hexagonal dilithium disulfide in P6_3/mmc, #194 / PBEsol+D3(BJ) / volume 15.1 Å³ per atom